Simulation summary

Crystal & Symmetry & Functional & Magnetic moment per atom [μB per atom] \\
\hline
V2Rh3Pd3 & Pmmm & DFT (r2SCAN) & 0.03 \\
K3NpF8 & I4/mmm & r2SCAN+U & 0.17 \\
K4CuNi3F12 & I4/mmm & r2SCAN+U & 0.00 \\
SrEuCd2Sn2 & P3m1 & DFT (r2SCAN) & 0.00 \\
K2(O2)Cl2 & P-3m1 & r2SCAN+rVV10 & 0.17 \\
Sc2Co17 & R-3m & DFT (r2SCAN) & 1.50 \\
Sr3Th3PuN8 & R-3m & DFT (r2SCAN) & 0.00 \\
CuAl2Cl8 & P21/c & r2SCAN+rVV10 & 0.09 \\
Ba2ScWO6 & R-3m & r2SCAN+U & 0.00 \\
Y6CoZn5 & Immm & DFT (r2SCAN) & 0.00 \\
ScZr3Co2 & Pmc2_1 & DFT (r2SCAN) & 0.00 \\
CsLiAmO3 & Cmcm & DFT (r2SCAN) & 0.83 \\